At the ωB97X-D3(BJ) level, the reactant complex of the gas-phase reaction Al(CH3CH(CH3)O)(CH3)2 + Si(O)(OSiH3)3 → Al(CH3CH(CH3)O)(CH2)(CH3) + Si(OH)(OSiH3)3 (doublet; second reactant: a molecular model of a non-bridging oxygen, which is an Si-O radical; surface modeled: silica) shows a C-H distance (bond that the reaction breaks) of 1.09 Å, a C-H Mayer bond order (bond that the reaction breaks) of 0.93, a O-H distance (bond that the reaction forms) of 2.97 Å and a O-H Mayer bond order (bond that the reaction forms) of 0.00. At the ωB97X-D3(BJ) level, the reactant complex of the gas-phase abstraction Ru(CH2CHCHCH2)(PhEt) + CH3 → Ru(cyclo[C(CHCH3)CHCHCHCHCH])(CH2CHCHCH2) + CH4 (doublet; PhEt: ethylbenzene) shows a C-H distance (bond that the reaction breaks) of 1.10 Å, a C-H Mayer bond order (bond that the reaction breaks) of 0.94, a C-H distance (bond that the reaction forms) of 2.90 Å and a C-H Mayer bond order (bond that the reaction forms) of 0.02. According to ωB97X-D3(BJ), the reactant complex of the gas-phase abstraction Ni(tmeda)Cl2 + CH3 → Ni(CH3N(CH3)CH2CHN(CH3)CH3)Cl2 + CH4 (doublet; tmeda: tetramethylethylenediamine) (remark: spin-contaminated) has a C-H distance (bond that the reaction breaks) of 1.11 Å, a C-H Mayer bond order (bond that the reaction breaks) of 0.91, a C-H distance (bond that the reaction forms) of 2.76 Å and a C-H Mayer bond order (bond that the reaction forms) of 0.00. According to ωB97X-D3(BJ), the homogeneous gas reaction Al(CH3)2Cl + CH3 → Al(CH2)(CH3)Cl + CH4 (abstraction route) has a C-H distance (reacting bond in the first reactant) of 1.10 Å, a C-H Mayer bond order (reacting bond in the first reactant) of 0.93, a Hirshfeld charge on the Al in the first reactant of 0.58 e and a Hirshfeld charge on the C at the reaction site in the first reactant of -0.31 e. At the ωB97X-D3(BJ) level, the reactant complex of the gas-phase abstraction Pt(acac)2 + H → Pt(CH3C(O)CHC(CH2)O)(acac) + H2 (doublet; acac: acetylacetonate) shows a C-H distance (bond that the reaction breaks) of 1.10 Å, a C-H Mayer bond order (bond that the reaction breaks) of 0.95, a H-H distance (bond that the reaction forms) of 4.55 Å and a H-H Mayer bond order (bond that the reaction forms) of 0.00. According to ωB97X-D3(BJ), the transition state of the gas-phase abstraction Ir(EtCp)(chd) + CH3 → Ir(cyclo[C(CH2CH2)CHCHCHCH])(chd) + CH4 (doublet path; chd: 1,3-cyclohexadiene) has a C-H distance (breaking bond) of 1.33 Å, a C-H Mayer bond order (breaking bond) of 0.53, a C-H distance (forming bond) of 1.37 Å and a C-H Mayer bond order (forming bond) of 0.54. At the ωB97X-D3(BJ) level, the reactant complex of the gas-phase abstraction Al(CH3CH(CH3)O)(CH3)2 + CH3 → Al(CH3C(CH3)O)(CH3)2 + CH4 (S = 1/2) shows a C-H distance (bond that the reaction breaks) of 1.11 Å, a C-H Mayer bond order (bond that the reaction breaks) of 0.92, a C-H distance (bond that the reaction forms) of 3.42 Å and a C-H Mayer bond order (bond that the reaction forms) of 0.00. At the ωB97X-D3(BJ) level, the gas-phase abstraction Ni(tmeda)Cl2 + H → Ni(CH3N(CH2)CH2CH2N(CH3)CH3)Cl2 + H2 (tmeda: tetramethylethylenediamine) shows a C-H distance (reacting bond in the first reactant) of 1.10 Å, a C-H Mayer bond order (reacting bond in the first reactant) of 0.94, a Hirshfeld charge on the Ni in the first reactant of 0.28 e and a Hirshfeld charge on the C at the reaction site in the first reactant of -0.06 e. At the ωB97X-D3(BJ) level, the gas-phase abstraction Ru(C6H6)(chd) + Cl → Ru(cyclo[CH2CHCHCHCHCH])(C6H6) + HCl (chd: 1,3-cyclohexadiene) shows a C-H distance (reacting bond in the first reactant) of 1.10 Å, a C-H Mayer bond order (reacting bond in the first reactant) of 0.94, a Hirshfeld charge on the Ru in the first reactant of 0.32 e and a Hirshfeld charge on the C at the reaction site in the first reactant of -0.08 e. At the ωB97X-D3(BJ) level, the reactant complex of the gas-phase abstraction Ru(EtCp)2 + OH → Ru(cyclo[C(CHCH3)CHCHCHCH])(EtCp) + H2O (S = 1/2) shows a C-H distance (bond that the reaction breaks) of 1.10 Å, a C-H Mayer bond order (bond that the reaction breaks) of 0.93, a O-H distance (bond that the reaction forms) of 2.65 Å and a O-H Mayer bond order (bond that the reaction forms) of 0.00. At the ωB97X-D3(BJ) level, the transition state for gas-phase abstraction from SiCl(CH3)3 by atomic hydrogen to give SiCl(CH2)(CH3)2 and H2 (on the S = 1/2 spin surface) shows a C-H distance (breaking bond) of 1.38 Å, a C-H Mayer bond order (breaking bond) of 0.44, a H-H distance (forming bond) of 0.94 Å and a H-H Mayer bond order (forming bond) of 0.52. According to ωB97X-D3(BJ), gaseous CHCl3⁺ (doublet, cation of: trichloromethane) has a C-H distance of 1.087 Å, a shortest C-Cl distance (center to ligand) of 1.691 Å, a longest C-Cl distance (center to ligand) of 1.789 Å, a smallest Cl-C-Cl angle of 88 degrees, a largest Cl-C-Cl angle of 116 degrees and a smallest Cl-C-H angle of 110 degrees.